Q: What does the RPA on parting layers (on PBEsol's orbitals, with r2SCAN+rVV10's spacing and relaxation) give for ErBiCl6 (#5)?
A: The exfoliation energy by the RPA is 8.8 meV/Å².

Task: estimate the r2SCAN+rVV10 result for the (001) BaCaSb3 surface (#52).
Answer: surface energy 0.57 J/m2

Q: What does r2SCAN give for CaSc2Ti2Rh5 (#123)?
A: The formation energy is -0.87 eV/atom.

Task: estimate the the tool for HSE06 with many-body dispersion result for 1T-platinum diselenide (#164) (scheme: MBD-FI, parts: layers).
Answer: exfoliation energy in HSE06 without a dispersion term -10.9 meV/Å²